Simulation summary

| crystal | case | theory | remark | Arrhenius parameter Ea for the rate constant from the adsorbed state at 250 °C [eV] | log10 of the forward prefactor in s⁻¹ at 250 °C, with the adsorbed state as the initial state | decadic logarithm of the rate coefficient in s⁻¹ for reaction out of the adsorbed state at 250 °C | log10 of the rate constant of the reverse reaction in s⁻¹ at 250 °C | log10 of the fraction of impinging molecules that react at 250 °C |
|---|---|---|---|---|---|---|---|---|
| a-SiO2 with a surface OH coverage of 4.1 per nm² | reaction O-H* + Hf(NMe2)4 → O-Hf(NMe2)3* + HNMe2 (Hf(NMe2)4 = tetrakis(dimethylamido)hafnium) at a full inhibitor layer of butanoic acid (bound by nPrCOOH + OH* → C4H7O2* + H2O; 3.4 per nm²), 1.45 nm² supercell, gas pressure 10 Pa | transition-state theory on r2SCAN+rVV10 | not checked against measurements; an unconfirmed saddle; one patch of a glass that a learned potential made; the slab has a lower form; with estimated vibrations | 1.17 | 10.1 | -1.2 | 2.4 | -13.3 |